Computed values

With B3LYP-D4/C-PCM with 12 explicit outer waters, we obtain for aqueous [Ce(P2O7)(H2O)6]⁻ (square antiprismatic, doublet, ligand bound by 2 phosphoryl O; ligand, in any protonation state: pyrophosphate) a dav(Ce–O_phosphoryl) of 2.438 Å, a d_avg(Ce–OH₂) of 2.613 Å, a number of H-bonds donated by the solute to the outer waters of 9 and a number of hydrogen bonds donated to the solute by outer-shell water molecules of 9.